Computed values

At the r2SCAN+rVV10//rev-vdW-DF2 level, the reaction HCOOH* → HCO* + OH* on Mo(110) precovered with 1.1 PhMe per nm² (simulation cell of 1.75 nm² in the surface plane) (remark: the same calculation in rev-vdW-DF2 missed its lab check on clean surfaces' barriers) shows an energy barrier for the surface reaction from the adsorbed initial state of 0.33 eV and a reverse reaction barrier with respect to separately adsorbed products of 1.92 eV.

At the r2SCAN+rVV10 level, the ligand transfer O* + COCl2 → O-COCl* + Cl*, which hands Cl to a top Al atom (originally bonded to 3 O) on a-Al$_{2}$O$_{3}$ surface, no adsorbates (lateral cell area of 1.11 nm²) (remark: one patch of a glass that a learned potential made) shows a ZPE correction to E$_{ads}$ before reaction of 0.05 eV.

At the LAK on r2SCAN+rVV10 geometries level, 2H-WSe2 (P63/mmc) with P on 1% of the Se sites (3.2×10²⁰ cm⁻³) (bulk layered crystal, periodic array of neutral dopants, at the undoped r2SCAN+rVV10 lattice, no spin-orbit coupling) (remark: the same calculation in HSE06 missed its lab check) shows a m$_{opt}$ (pristine host, rigid-band model, equal hole density) of 0.827 mₑ and an unscreened plasma energy of the undoped host in the rigid-band approximation at the same hole concentration of 0.733 eV.

According to optB88-vdW, RuCp2 adsorbed on bare C54-TiSi2(001) (undissociated, 0.64 molecules/nm²) (remark: not checked against measurements; partly dissociated, with a bond stretched by over 18%; the thin slab distorts; the surface is metastable, as it has a lower form; a bond of the surface opens) has an E$_{ads}$ (negative for stable adsorption) of -2.70 eV.

According to LAK on r2SCAN geometries, an O atom (bonded to 2 In and 2 Ga at 1.84 to 2.32 Å) in indium gallium oxide (amorphous, 1 In per 2 Ga) (undefected host, quenched structure no. 3) (remark: such values missed their lab check; a learned potential made the glass) has an electric quadrupole coupling constant C_Q of the O-17 nucleus of 1.61 MHz.

According to HSE06, interstitial hydrogen near the interfaces of SiO$_{2}$ with the two polar faces of 4H-SiC (model 3) (SiO$_{2}$/4H-SiC interface 1 (Si face, (0001)), 4.9 Å into the 4H-SiC, bonded to 1 C and 1 Si for q = +1, to 3 Si for q = -1) (remark: one site in one model; a metastable level; this method missed its lab check) has a (0/-1) charge transition level above the a-SiO$_{2}$ VBM of 3.69 eV and an E$_{CBM}$(a-SiO$_{2}$) − ε(0/-1) of 3.78 eV.

At the r2SCAN level, Y,W co-doped antipolar orthorhombic Pbca HfO$_{2}$ with 12.5% Y and 6.25% W on the cation sites (cell and ions relaxed to zero stress, single Hf$_{26}$Y$_{4}$W$_{2}$O$_{64}$ SQS cell) (remark: not checked against measurements) shows a total energy difference with respect to the polar Pca2_1 polymorph of -5.4 meV per formula unit.

At the PBE0-D3(BJ) on r2SCAN+rVV10 geometries level, the reaction Si-C + CH3OH → Si-OCH3 + H-C of one molecule with one Si-C bond in amorphous SiOC (9 at.% C, no H, modeled as Si$_{42}$C$_{10}$O$_{64}$) (single typical site, bond length 1.93 Å, target Si coordination: 2 O and 2 C, leaving C coordination: 4 Si, angles to the bond at C: 109°, 113°, 117°) (remark: not checked against measurements; the glass is a bond-switching model; other bonds change too) shows an initial-state energy (molecule next to the bond) referenced to the free gas and the bare glass of -0.80 eV.

According to B3LYP-D4/C-PCM with no outer waters, [Ni(HO$_{2}$)(H$_{2}$O$_{2}$)(O$_{2}$)(H$_{2}$O)$_{3}$] in aqueous solution (octahedral, quartet, ligand bound by 2 O and 1 OH, protonated at O ×2 and coordinated O; ligand, in any protonation state: peroxide) (remark: a ligand is largely a radical, so the oxidation state is only formal) has a distance from the nickel center to the ligand's closest coordinating oxygen of 2.011 Å, a longest bond length from Ni to the ligand's O of 2.052 Å, a bond length from Ni to the ligand's OH of 2.179 Å, a shortest nickel–water bond length of 2.089 Å and a longest Ni–O(H2O) bond of 2.115 Å.

At the RPBE//r2SCAN+rVV10 level, the reaction O-H* + O-In(NMe2)2* → (O)2In(NMe2)* + HNMe2 (later ligand exchange; following O-H* + In(NMe2)3 → O-In(NMe2)2* + HNMe2; the grafted In is bonded to two O of the surface) on hydroxylated (111) surface of bixbyite-type In$_{2}$O$_{3}$, bearing 3.4 bridging OH groups per square nanometre (1.78 nm² slab cell) (remark: not checked against measurements) shows a reaction energy to the separated products at the best site found of 0.08 eV and a reaction energy, final state = products on the surface before desorption of -0.07 eV.

At the PBEsol on HSE06 geometries level, substitutional Ge adjacent to a native C interstitial in diamond (C) (charge +1, spin 1/2, about C1 symmetry, nucleus: C with 4 C at 1.50 to 1.56 Å, 2.28 Å from the atom with the most spin) shows a ¹³C isotropic hyperfine parameter a$_{iso}$ of 21.9 MHz, a b(¹³C) (where A∥ = a + 2b) of 4.39 MHz and an integrated spin magnetization in the atom's Voronoi volume of 0.034 electrons.

According to r2SCAN+rVV10, an S atom (in CH3O3S; bonded to 3 O and C) of the adsorbed product of the step OH* + MeSO3H → O3SMe* + H2O on hydroxylated anatase TiO2(001), with 4.7 terminal OH per nm² (coverage 0.78 per nm²) (remark: the real surface's full reconstruction is left out; the product may have lower forms) has a d$_{min}$(S–O) of 1.42 Å, a longest S–O bond length of 1.50 Å, an interatomic distance between bonded S and C atoms of 1.76 Å and a vertical position with respect to the top non-H surface atom prior to adsorption of 1.2 Å.

According to r2SCAN + one-dimensional multiphonon theory with HSE06 coupling, C on B's site in h-BN (P63/mmc) (net spin 1 μB at charge 0 and 0 μB at charge -1) (remark: such values missed their lab check badly, and real capture can be far faster) has a direct nonradiative multiphonon electron capture cross section at room temperature, initial charge state 0 of 1e-16 cm².

According to PBEsol on HSE06 geometries, a Se-for-Si substitution in zinc blende SiGe (F-43m) (an ordered alloy, charge +1, spin 1/2, about Td symmetry, nucleus: Si with 4 Ge at 2.40 Å, 5.92 Å from the atom with the most spin, mean of 12 alike) has an integrated spin magnetization in the atom's Voronoi volume of 0.008 electrons.

According to optB86b-vdW on r2SCAN geometries, Na$_\text{i}$ diffusion in TaB$_{2}$ (P6/mmm) (remark: not checked against measurements) has an in-plane migration barrier, (001) plane of 1.31 eV, a migration energy for three-dimensional diffusion of 1.95 eV, a solution energy at the highest saddle point, relative to bulk Na of 12.69 eV, an energy of the true interstitial relative to the lowest-energy configuration, in which it occupies a host site of 1.12 eV and an interstitial migration energy E$_{m}$ along a path that never takes a substitutional site of 0.19 eV.

According to rev-vdW-DF2, an ordered monolayer of the amine C4H11N (R-NH2 → RNH2*, R = butyl) on clean TiC(100) surface (areal density 5.36 nm⁻², 1-molecule supercell) (remark: this kind of calculation missed its lab check; such tilts were far too large) has a θ$_{tilt}$ of the chains (vs surface normal) of 23 degrees.

At the HSE06 level, a Mg-for-Si substitution adjacent to a Ti-for-Si substitution in 4H-SiC (4H polytype, charge 0, spin 1, on the quasi-cubic site of Si and the quasi-cubic site of Si, about C1 symmetry, nucleus: Mg with 4 C at 2.04 to 2.14 Å, part of the defect, 2.14 Å from the atom with the most spin) (remark: the ground state is unsure; the isotropic part lacks core polarization) shows an isotropic HFCC of magnesium-25 of 8.67 MHz and an anisotropic ²⁵Mg hyperfine coupling constant b (A∥ = a + 2b) of 1.84 MHz.

According to r2SCAN, an O atom (bonded to 2 In, 1 Ga and 1 Zn; 3.03 Å from the defect) at interstitial H (charge -1; as a hydroxyl; nearest metals Ga at 2.5 Å, Ga at 2.5 Å, Ga at 2.8 Å, In at 2.8 Å and In at 3.0 Å) in a-In–Ga–Zn–O with cation ratio In:Ga:Zn = 1:2:1 (remark: not checked against measurements; a learned potential made the glass; it may ionize in a larger cell; metals trap two of the electrons, and in HSE06 such forms are almost never as stable as charge +1; includes a lasting rearrangement of the glass; without the cell's charged background, about 0.2 eV higher per unit of positive charge; with the core hole its sign may differ) has an initial-state O 1s binding energy relative to the average for oxygen in the defect-free film of -0.26 eV and an initial-state O 1s core-level binding energy shift relative to the same atom in the defect-free structure of 0.14 eV.

At the r2SCAN level, HfO$_{2}$ (polar orthorhombic Pca2₁) doped with Y on 6.25% of the cation sublattice and charge-balanced by vacancies on 1.56% of O sites ((001)-oriented film at -1% epitaxial strain, biaxial, one Hf$_{30}$Y$_{2}$O$_{63}$ special quasirandom structure, uniform switching in which polar layers become spacers and vice versa) (remark: the same calculation in r2SCAN+rVV10 missed its lab check; real films switch at far lower fields) shows a homogeneous-switching coercive field from the path's steepest slope, forward of 14.9 MV/cm and a theoretical intrinsic coercivity from the steepest slope of the polarization-reversal path, backward of 10.9 MV/cm.

According to rev-vdW-DF2, the band of the O-H stretch of OH bonded to two Zr (one mode per cell) at the reacting site before the step O-H* + SiMe3(NMe2) → O-SiMe3* + HNMe2 on (001) facet of monoclinic ZrO$_{2}$ hydroxylated to 7.5 bridging OH sites per nm² (lateral cell size 1.1 nm²) (remark: such values missed their lab check in r2SCAN+rVV10) has a vibrational frequency in the harmonic approximation of 3687 cm-1.

At the r2SCAN ΔSCF level, an O atom (bonded to 1 Si at 1.67 Å and 2 Hf at 2.13 to 2.24 Å; bonded to the added Si; 4.4 Å into the monoclinic HfO2(001) from the electrode's outer plane) at Si on Hf's site (2.9 Å into the monoclinic HfO2(001) from the electrode's outer plane) in a stack of Ti$_{3}$AlC(001)/monoclinic HfO$_{2}$(001)/Ti$_{3}$AlC(001) (remark: atoms' shifts narrowly missed their lab check; one small model of the interface; the stack's own moments are left out) shows a change in the same atom's O 1s binding energy on introducing the defect of 1.18 eV.

At the optB88-vdW//rev-vdW-DF2 level, the reaction CH3CHCH3* → CH3CCH3* + H* on Al-terminated Ni2Al3(10-11) (remark: the same calculation in rev-vdW-DF2 missed its lab check) shows an energy barrier for the surface reaction from the adsorbed initial state of 1.35 eV.

According to DD-PBE0 on HSE06 geometries, a Si-for-Hf substitution adjacent to a Si-for-Hf substitution in ferroelectric orthorhombic HfO$_{2}$ (charge -1, spin 1/2, about C1 symmetry, nucleus: Si with 3 O at 1.65 to 1.69 Å, part of the defect and with the most spin) (remark: this charge is never the stable one; the electron may be partly the host's own; the isotropic part lacks core polarization) has a ²⁹Si Fermi contact term of -1504 MHz and a ²⁹Si anisotropic HFCC A$_{aniso}$ (A∥ = A$_{iso}$ + 2A_aniso) of -59.8 MHz.

At the r2SCAN molecular dynamics level, one impact of a neutral 50 eV Ar atom on bromine-terminated silicon (100) in the 2×1 reconstruction (one Br at each end of every dimer) (incident at 0° to the surface normal, trajectory 0.93 Å from Br (height 2.1 Å above the top) and 0.70 Å from a top-level Si, 0 K slab, depth zero at the host's highest atom and increasing inward) (remark: one trajectory, not a mean) shows a projectile depth d(t = 0.8 fs) of -5.82 Å, a projectile depth d(t = 5 fs) of -5.17 Å, a projectile depth d(t = 9.2 fs) of -4.52 Å, a projectile depth d(t = 13.5 fs) of -3.87 Å, a projectile depth d(t = 18.2 fs) of -3.24 Å and a projectile depth d(t = 20.4 fs) of -3.00 Å.

At the r2SCAN+rVV10 level, monoclinic (P21/c) ZrO2 with Sn on 6.25% of the cation sites (clamped to the polar phase's (001) plane at +2% biaxial strain, in its own lowest orientation, one quasi-random Zr30Sn2O64 cell) (remark: not checked against measurements) shows a mean static dielectric constant at fixed strain of 19.6, a static permittivity normal to the film at fixed strain, with its long axis in the film's plane and its twofold axis in the film's plane of 22.4, a mean optical dielectric constant of 4.83, an ε$_{min}$^S (static, smallest principal value) of 16.2, a middle principal static relative permittivity at fixed strain of 20.0 and a largest principal static ε$_{r}$ at constant strain of 22.5.

At the rev-vdW-DF2 level, a 5-atom Zn cluster on a free monolayer of MoS2, with one top S in 16 missing (lowest form found, unreacted with the surface) (remark: the same calculation in r2SCAN+rVV10 missed its lab check; a cluster changed between flat and heaped in this method; the flat form isn't level) shows an E/atom above the bulk metal of 0.50 eV and a binding energy per atom relative to free atoms (positive = bound) of 0.60 eV.

At the optB88-vdW//rev-vdW-DF2 level, AlH(CH$_{3}$)$_{2}$* → AlH(CH$_{3}$)* + CH$_{3}$* on Al-terminated Al$_{3}$Ta(110) with 3.6 N(CH$_{3}$)$_{2}$ nm⁻² preadsorbed (simulation cell of 1.4 nm² in the surface plane) (remark: the same calculation in rev-vdW-DF2 missed its lab check on clean surfaces' barriers; the layer rearranges into a higher form than its reference, and a lower one may exist; only an estimate, as no saddle converged) shows an energy barrier for the surface reaction from the adsorbed initial state of 0.19 eV and an E$_{TS}$(covered) − E$_{TS}$(clean), both relative to the gas phase of 0.29 eV.

At the HSE06 level, a Mg-for-Al substitution adjacent to a Zr-for-Al substitution in wurtzite AlN (charge -1, spin 1/2, about Cs symmetry, nucleus: Al with 4 N at 1.87 to 1.88 Å, 2.96 Å from the atom with the most spin, mean of 2 alike) shows a ²⁷Al C$_{Q}$ of 2.88 MHz, an asymmetry parameter of the electric-field-gradient (EFG) tensor of 0.62, an integrated spin magnetization in the atom's Voronoi volume of 0.018 electrons, a s-projected spin magnetization within the atom's PAW sphere of 0.002 electrons and an integrated d spin density inside the atomic PAW sphere of 0.004 electrons.

At the r2SCAN level, wurtzite GaN co-doped with Mg (8.33% of cation sites) and Si (8.33% of cation sites) ((0001) film, +2% epitaxial strain, one Ga$_{40}$Mg$_{4}$Si$_{4}$N$_{48}$ SQS supercell) (remark: the same calculation in r2SCAN+rVV10 missed its lab check) shows a basal-plane high-frequency permittivity ε$_{∞}$,11, 3 ∥ c of 5.36 and an ε∞ (E ∥ c) of 5.39.

According to r2SCAN, an O atom (bonded to 1 In, 1 Ga and 1 Zn; 3.72 Å from the defect) at interstitial H (charge -1; as a hydroxyl; nearest metals In at 2.5 Å, In at 2.5 Å, Zn at 2.9 Å, In at 2.9 Å and Zn at 3.0 Å) in a-In–Ga–Zn–O with cation ratio In:Ga:Zn = 2:1:3 (remark: such values missed their lab check; a learned potential made the glass; metals trap two of the electrons, and in HSE06 such forms are almost never as stable as charge +1; includes a lasting rearrangement of the glass) has an electric quadrupole coupling constant C_Q of the O-17 nucleus of 4.12 MHz and an EFG tensor asymmetry of 0.49.

According to r2SCAN+rVV10 with HSE06 band edges, a Si-for-Cd substitution in Mg$_{3}$CdTe$_{4}$ (P-43m) (ordered phase of the alloy, optimal growth conditions for incorporation, chemical potentials of 0 eV (Si) and -0.87 eV (Cd) relative to their elemental references) (remark: not checked against measurements) has a defect formation energy of the +2 charge state for E$_{F}$ at the valence band edge of -0.80 eV, a defect formation energy of the +1 charge state for E$_{F}$ at the valence band edge of 0.32 eV, a defect formation energy of the 0 charge state for E$_{F}$ at the valence band edge of 1.80 eV, a defect formation energy of the -1 charge state for E$_{F}$ at the valence band edge of 4.48 eV, a defect formation energy of the -2 charge state for E$_{F}$ at the valence band edge of 7.74 eV and a ΔH$_{f}$ (E$_{F}$ = E$_{VBM}$ + E$_{g}$/2) of 1.70 eV.

According to r2SCAN, an O atom (bonded to 2 Ga and 2 Zn; 2.77 Å from the defect) at an O vacancy holding one H (charge +1; as H on metal; the missing O was bonded to 1 Ga and 3 Zn; nearest metals Zn at 2.0 Å, Zn at 2.0 Å, Ga at 2.1 Å, Zn at 2.1 Å and Ga at 3.2 Å) in gallium zinc oxide (amorphous, 1 Ga per 1 Zn) (remark: not checked against measurements; a learned potential made the glass; without the cell's charged background, about 0.2 eV higher per unit of positive charge; with the core hole its sign may differ) has an initial-state O 1s binding energy relative to the average for oxygen in the defect-free film of 0.34 eV and an initial-state O 1s core-level binding energy shift relative to the same atom in the defect-free structure of -0.12 eV.